crystal & symmetry & system & functional & remark & result \\
\hline
MoSi2 & I4/mmm & Nb migration by the vacancy mechanism, on Mo's site, paired with a vacancy of Mo, rich limits set by the pure elements or spontaneous vacancies, ignoring other compounds & RPBE on r2SCAN geometries & the same calculation in r2SCAN missed its lab check; may not be converged with the cell's size; a structure wasn't relaxed in its final electronic state; an upper bound; diffusion in real samples may be far faster & Mo-rich activation energy for diffusion via equilibrium vacancies 9.42 eV; Si-rich activation energy for diffusion via equilibrium vacancies 8.03 eV \\
Nb4N3 & I4/mmm & vacancy-assisted Mo migration, Nb-substitutional, in a pair with V_Nb, rich limits at Δμi = 0 or zero vacancy formation energy, whichever is reached first, without other compounds & r2SCAN & this method missed its lab check; diffusion in real samples may be far faster & Nb-rich activation energy for diffusion via equilibrium vacancies 5.16 eV; N-rich activation energy for diffusion via equilibrium vacancies 3.53 eV \\
scandium trialuminide & Pm-3m & vacancy-assisted Y migration, initial Y substitution on the Al sublattice with an Al vacancy, most stable pair places Y on a Sc site, chemical-potential bounds set by the pure elements or zero vacancy formation energy, no other compounds considered & PBEsol on r2SCAN geometries & the same calculation in r2SCAN missed its lab check; diffusion in real samples may be far faster & Al-rich activation energy for diffusion via equilibrium vacancies 2.44 eV; Sc-rich activation energy for diffusion via equilibrium vacancies 1.81 eV \\
NiSi2 & Fm-3m & Hf migration by the vacancy mechanism, on Ni's site, paired with a vacancy of Ni, rich limits set by the pure elements or spontaneous vacancies, ignoring other compounds & r2SCAN & this method missed its lab check; diffusion in real samples may be far faster & Ni-rich activation energy for diffusion via equilibrium vacancies 3.57 eV; Si-rich activation energy for diffusion via equilibrium vacancies 3.24 eV \\
dititanium nitride & P42/mnm & vacancy-assisted Ga migration, Ti-substitutional, in a pair with V_Ti, rich limits at Δμi = 0 or zero vacancy formation energy, whichever is reached first, without other compounds & PBEsol on r2SCAN geometries & the same calculation in r2SCAN missed its lab check; diffusion in real samples may be far faster & Ti-rich activation energy for diffusion via equilibrium vacancies 5.99 eV; N-rich activation energy for diffusion via equilibrium vacancies 3.78 eV \\
rhodium silicide & Pnma & vacancy-assisted Ti migration, substitutional on the Rh site, paired with a Rh vacancy, b < a < c setting, chemical potentials limited by the elemental phases or spontaneous vacancy formation, competing compounds neglected & r2SCAN & this method missed its lab check; an upper bound; diffusion in real samples may be far faster & Rh-rich activation energy for diffusion via equilibrium vacancies 5.53 eV; Si-rich activation energy for diffusion via equilibrium vacancies 3.84 eV \\
ruthenium metal & P63/mmc & vacancy-assisted Y migration, substituting for Ru, as a complex with a vacant Ru site & r2SCAN & this method missed its lab check on differences between solutes & intrinsic diffusion activation energy (equilibrium vacancies) 4.25 eV; extrinsic diffusion activation energy (fixed vacancy concentration) 1.44 eV \\
zirconium mononitride & Fm-3m & vacancy-assisted Hf migration, Zr-substitutional, in a pair with V_Zr, rich limits at Δμi = 0 or zero vacancy formation energy, whichever is reached first, without other compounds & r2SCAN & this method missed its lab check; diffusion in real samples may be far faster & Zr-rich activation energy for diffusion via equilibrium vacancies 6.69 eV; N-rich activation energy for diffusion via equilibrium vacancies 4.47 eV \\
titanium silicocarbide & P63/mmc & vacancy-assisted Mo migration, substituting for Si, as a complex with a vacant Si site & r2SCAN & this method missed its lab check; diffusion in real samples may be far faster & diffusion activation energy at the equilibrium vacancy concentration, bulk Si reference 3.15 eV \\
tungsten disilicide & I4/mmm & vacancy-assisted Bi migration, Si-substitutional, in a pair with V_Si, rich limits at Δμi = 0 or zero vacancy formation energy, whichever is reached first, without other compounds & optB86b-vdW on r2SCAN geometries & the same calculation in r2SCAN missed its lab check; may not be converged with the cell's size; diffusion in real samples may be far faster & W-rich activation energy for diffusion via equilibrium vacancies 1.33 eV; Si-rich activation energy for diffusion via equilibrium vacancies 1.79 eV \\
titanium disilicide & Cmcm & vacancy-assisted W migration, Ti-site substitution plus Ti vacancy, a < c < b cell convention, element-rich limits at the elemental phases or spontaneous vacancy onset, ignoring other compounds & optB86b-vdW on r2SCAN geometries & the same calculation in r2SCAN missed its lab check; an upper bound; diffusion in real samples may be far faster & Ti-rich activation energy for diffusion via equilibrium vacancies 7.81 eV; Si-rich activation energy for diffusion via equilibrium vacancies 6.11 eV \\
hafnium monocarbide & Fm-3m & vacancy-assisted La migration, Hf-substitutional, in a pair with V_Hf, rich limits at Δμi = 0 or zero vacancy formation energy, whichever is reached first, without other compounds & PBEsol on r2SCAN geometries & the same calculation in r2SCAN missed its lab check; an upper bound; a lower path may be missing; diffusion in real samples may be far faster & Hf-rich activation energy for diffusion via equilibrium vacancies 10.36 eV; C-rich activation energy for diffusion via equilibrium vacancies 9.14 eV \\
aluminum & Fm-3m & vacancy-assisted Na migration, substituting for Al, as a complex with a vacant Al site & PBEsol on r2SCAN geometries & the same calculation in r2SCAN missed its lab check on differences between solutes & intrinsic diffusion activation energy (equilibrium vacancies) 1.22 eV; extrinsic diffusion activation energy (fixed vacancy concentration) 0.52 eV \\
Hf & P63/mmc & Pd migration by the vacancy mechanism, on Hf's site, paired with a vacancy of Hf & optB86b-vdW on r2SCAN geometries & the same calculation in r2SCAN missed its lab check on differences between solutes & intrinsic diffusion activation energy (equilibrium vacancies) 2.99 eV; extrinsic diffusion activation energy (fixed vacancy concentration) 0.67 eV \\
RuTi & Pm-3m & vacancy-assisted Sn migration, Ru-substitutional, in a pair with V_Ru, rich limits at Δμi = 0 or zero vacancy formation energy, whichever is reached first, without other compounds & r2SCAN & this method missed its lab check; a structure wasn't relaxed in its final electronic state; an upper bound; diffusion in real samples may be far faster & Ru-rich activation energy for diffusion via equilibrium vacancies 7.01 eV; Ti-rich activation energy for diffusion via equilibrium vacancies 5.31 eV \\
RuSi & Pm-3m & Os migration by the vacancy mechanism, on Ru's site, paired with a vacancy of Ru, rich limits set by the pure elements or spontaneous vacancies, ignoring other compounds & RPBE on r2SCAN geometries & the same calculation in r2SCAN missed its lab check; sensitive to the numerical settings; diffusion in real samples may be far faster & Ru-rich activation energy for diffusion via equilibrium vacancies 5.28 eV; Si-rich activation energy for diffusion via equilibrium vacancies 4.81 eV \\
TiN & Fm-3m & Ir migration by the vacancy mechanism, on N's site, paired with a vacancy of N, rich limits set by the pure elements or spontaneous vacancies, ignoring other compounds & r2SCAN & this method missed its lab check; diffusion in real samples may be far faster & Ti-rich activation energy for diffusion via equilibrium vacancies 3.18 eV; N-rich activation energy for diffusion via equilibrium vacancies 5.40 eV \\
ScAl & Pm-3m & vacancy-assisted W migration, initial W substitution on the Sc sublattice with an Sc vacancy, most stable pair places W on an Al site, chemical-potential bounds set by the pure elements or zero vacancy formation energy, no other compounds considered & PBEsol on r2SCAN geometries & the same calculation in r2SCAN missed its lab check; diffusion in real samples may be far faster & Sc-rich activation energy for diffusion via equilibrium vacancies 2.56 eV; Al-rich activation energy for diffusion via equilibrium vacancies 1.63 eV \\
IrSi & Pnma & Mg migration by the vacancy mechanism, on Si's site, paired with a vacancy of Si, axes b < a < c, rich limits set by the pure elements or spontaneous vacancies, ignoring other compounds & r2SCAN & this method missed its lab check; an upper bound; diffusion in real samples may be far faster & Ir-rich activation energy for diffusion via equilibrium vacancies 3.02 eV; Si-rich activation energy for diffusion via equilibrium vacancies 4.49 eV \\
vanadium mononitride & P-6m2 & vacancy-assisted Pt migration, at a V lattice site with a paired V vacancy, rich limits bounded by the pure elements or by spontaneously forming vacancies, no competing compounds included & r2SCAN & this method missed its lab check; a structure wasn't relaxed in its final electronic state; diffusion in real samples may be far faster & V-rich activation energy for diffusion via equilibrium vacancies 6.54 eV; N-rich activation energy for diffusion via equilibrium vacancies 3.83 eV \\
molybdenum & Im-3m & vacancy-assisted Sc migration, substituting for Mo, as a complex with a vacant Mo site & RPBE on r2SCAN geometries & the same calculation in r2SCAN missed its lab check on differences between solutes & intrinsic diffusion activation energy (equilibrium vacancies) 3.95 eV; extrinsic diffusion activation energy (fixed vacancy concentration) 1.16 eV \\
niobium trialuminide & I4/mmm & vacancy-assisted Re migration, initial Re substitution on the Al sublattice with an Al vacancy, most stable pair places Re on a Nb site, chemical-potential bounds set by the pure elements or zero vacancy formation energy, no other compounds considered & optB86b-vdW on r2SCAN geometries & the same calculation in r2SCAN missed its lab check; an upper bound; diffusion in real samples may be far faster & Nb-rich activation energy for diffusion via equilibrium vacancies 2.30 eV; Al-rich activation energy for diffusion via equilibrium vacancies 2.86 eV \\
titanium monosilicide & Pnma & vacancy-assisted Li migration, Si-site substitution plus Si vacancy, b < c < a cell convention, element-rich limits at the elemental phases or spontaneous vacancy onset, ignoring other compounds & PBEsol on r2SCAN geometries & the same calculation in r2SCAN missed its lab check; diffusion in real samples may be far faster & Ti-rich activation energy for diffusion via equilibrium vacancies 3.72 eV; Si-rich activation energy for diffusion via equilibrium vacancies 5.42 eV \\
niobium disilicide & P6222 & vacancy-assisted Cu migration, Nb-substitutional, in a pair with V_Nb, rich limits at Δμi = 0 or zero vacancy formation energy, whichever is reached first, without other compounds & RPBE on r2SCAN geometries & the same calculation in r2SCAN missed its lab check; an upper bound; diffusion in real samples may be far faster & Nb-rich activation energy for diffusion via equilibrium vacancies 7.77 eV; Si-rich activation energy for diffusion via equilibrium vacancies 6.19 eV \\